First-principles data

PBEsol run on CaOs2Al3 [P4/mmm] finished: volume = 16.3 Å³ per atom